When calcium indium oxide (Ca₃In₂O₄) (P3̄m1) is calculated with DFT (r2SCAN), the rigidity modulus is 20 GPa and the elastic modulus (E) is 52 GPa.